DFT results

DFT-r2SCAN run on amorphous Ga-Zn oxide (Ga:Zn = 1:2), 13 O atoms (those within 4 Å of the defect) at an O vacancy holding one H (charge +1; as H on metal; the missing O was bonded to 1 Ga and 3 Zn; nearest metals Zn at 1.8 Å, Zn at 1.9 Å, Zn at 2.8 Å, Ga at 3.0 Å and Zn at 3.2 Å) (remark: not checked against measurements; a learned potential made the glass; includes a lasting rearrangement of the glass; without the cell's charged background, about 0.2 eV higher per unit of positive charge) finished: average initial-state O 1s core-level binding energy shift relative to the same atoms in the defect-free structure = 0.02 eV
DFT-r2SCAN run on amorphous indium gallium zinc oxide with an atomic ratio of In:Ga:Zn = 3:2:1, 14 O atoms (those within 4 Å of the defect) at an O vacancy holding one H (charge -1; as H on metal; the missing O was bonded to 2 In, 1 Ga and 1 Zn; nearest metals Ga at 1.9 Å, Zn at 2.1 Å, In at 2.2 Å, In at 2.4 Å and In at 3.6 Å) (remark: not checked against measurements; a learned potential made the glass; it may ionize in a larger cell; metals trap two of the electrons, and in HSE06 such forms are almost never as stable as charge +1; without the cell's charged background, about 0.2 eV higher per unit of positive charge) finished: average initial-state O 1s core-level binding energy shift relative to the same atoms in the defect-free structure = -0.02 eV
DFT-r2SCAN run on amorphous InGaZnO4 of low density (5.24 g/cm³), 11 non-hydroxyl O atoms (those within 4 Å of the defect) at interstitial H (charge +1; as a hydroxyl; nearest metals Ga at 2.4 Å, In at 2.6 Å, Zn at 2.7 Å, Ga at 2.9 Å and Zn at 3.4 Å) (remark: not checked against measurements; a learned potential made the glass; without the cell's charged background, about 0.2 eV higher per unit of positive charge) finished: average initial-state O 1s core-level binding energy shift relative to the same atoms in the defect-free structure = 0.16 eV
DFT-r2SCAN run on In-Zn-O in the amorphous phase (In:Zn at. ratio 5:1), 14 non-hydroxyl O atoms (those within 4 Å of the defect) at interstitial H (charge +1; as a hydroxyl; nearest metals Zn at 2.5 Å, In at 2.6 Å, In at 2.7 Å, In at 2.9 Å and In at 3.1 Å) (remark: not checked against measurements; a learned potential made the glass; without the cell's charged background, about 0.2 eV higher per unit of positive charge) finished: average initial-state O 1s core-level binding energy shift relative to the same atoms in the defect-free structure = 0.03 eV
DFT-r2SCAN run on Ga-Zn-O in the amorphous phase (Ga:Zn at. ratio 2:1), 11 non-hydroxyl O atoms (those within 4 Å of the defect) at interstitial H (charge +1; as a hydroxyl; nearest metals Ga at 2.3 Å, Ga at 2.5 Å, Ga at 2.5 Å, Ga at 2.7 Å and Zn at 2.8 Å) (remark: not checked against measurements; a learned potential made the glass; includes a lasting rearrangement of the glass; without the cell's charged background, about 0.2 eV higher per unit of positive charge) finished: average initial-state O 1s core-level binding energy shift relative to the same atoms in the defect-free structure = 0.10 eV
DFT-r2SCAN run on In-Ga-O in the amorphous phase (In:Ga at. ratio 1:5), 14 non-hydroxyl O atoms (those within 4 Å of the defect) at interstitial H (charge -1; as a hydroxyl; nearest metals Ga at 2.5 Å, Ga at 2.5 Å, Ga at 2.6 Å, Ga at 2.6 Å and Ga at 3.0 Å) (remark: not checked against measurements; a learned potential made the glass; metals trap two of the electrons, and in HSE06 such forms are almost never as stable as charge +1; without the cell's charged background, about 0.2 eV higher per unit of positive charge) finished: average initial-state O 1s core-level binding energy shift relative to the same atoms in the defect-free structure = -0.06 eV
DFT-r2SCAN run on amorphous Ga-Zn oxide (Ga:Zn = 1:1), 21 O atoms (those within 4 Å of the defect) at an O vacancy with one H 3.9 Å away (charge -1; as H on metal; the missing O was bonded to 3 Ga; the metals nearest to the vacant site are Ga at 1.3 Å, Ga at 1.5 Å, Zn at 1.8 Å, Zn at 3.2 Å and Zn at 3.3 Å) (remark: not checked against measurements; a learned potential made the glass; metals trap two of the electrons; without the cell's charged background, about 0.2 eV higher per unit of positive charge) finished: average initial-state O 1s core-level binding energy shift relative to the same atoms in the defect-free structure = -0.16 eV
DFT-r2SCAN run on amorphous Ga-Zn oxide (Ga:Zn = 5:1), 11 O atoms (those within 4 Å of the defect) at interstitial H (charge -1; as H on metal; nearest metals Ga at 1.5 Å, Ga at 2.4 Å, Ga at 2.6 Å, Ga at 3.0 Å and Ga at 3.1 Å) (remark: not checked against measurements; a learned potential made the glass; usually not the lowest form at this charge; without the cell's charged background, about 0.2 eV higher per unit of positive charge) finished: average initial-state O 1s core-level binding energy shift relative to the same atoms in the defect-free structure = -0.14 eV